Crystal; System; Functional; Remark; Eb = E_slab + E_atom − E_slab+atom [eV]
single adsorbed tantalum atom on the uncovered (100) facet of c-TaN in its distorted geometry; unreacted adsorbed state; PBEsol; "the same calculation in r2SCAN+rVV10 missed its lab check; rests on an intact structure that is metastable against reacting with the surface; a soft, vacancy-free slab, unlike the real crystal"; 5.74
a single In adatom on bare GaN(10-10); unreacted with the surface; r²SCAN+rVV10; this method missed its lab check; 2.32
single Ag adatom on Si(111), with one CH3 on each top Si atom; unreacted adsorbed state; rev-vdW-DF2; the same calculation in r2SCAN+rVV10 missed its lab check; 0.16
single tin adatom on bare TiN(111) ending in Ti; unreacted adsorbed state; PBEsol; "the same calculation in r2SCAN+rVV10 missed its lab check; the program warned about an electronic state; the slab's magnetism may be an artefact"; 4.62
lone Sb ad-atom on Cu(111); unreacted adsorbed state; RPBE; the same calculation in r2SCAN+rVV10 missed its lab check; 2.60
single Ir adatom on α-cristobalite SiO2(101) with 4.9 Cl per nm²; unreacted adsorbed state; PBEsol; "the same calculation in r2SCAN+rVV10 missed its lab check; rests on an intact structure that is metastable against reacting with the surface"; 2.30
lone Au ad-atom on W(110); unreacted adsorbed state; PBEsol; the same calculation in r2SCAN+rVV10 missed its lab check; 4.12
isolated Cu adatom on H-terminated Ge(100)-(2×1) (one H per dimer atom); unreacted adsorbed state; PBEsol; "the same calculation in r2SCAN+rVV10 missed its lab check; an atom lies within the surface"; 2.26
single Cu adatom on bare hexagonal La2O3(0001); unreacted adsorbed state; HSE06+D3(BJ)//r²SCAN+rVV10; the same calculation in r2SCAN+rVV10 missed its lab check; 1.11
adsorbed Cu monomer on clean α-Al₂O₃(0001); unreacted adsorbed state; PBEsol; the same calculation in r2SCAN+rVV10 missed its lab check; 1.20
one Pt atom on an otherwise adsorbate-free monoclinic HfO₂(1̄11) slab; unreacted adsorbed state; r²SCAN+rVV10; "this method missed its lab check; rests on an intact structure that is metastable against reacting with the surface; a lower structure may have been missed"; 3.10
isolated Co adatom on a 1T-PtSe₂ monolayer; unreacted adsorbed state; HSE06+D3(BJ)//r²SCAN+rVV10; "the same calculation in r2SCAN+rVV10 missed its lab check; rests on an intact structure that is metastable against reacting with the surface; the program warned about an electronic state"; 1.67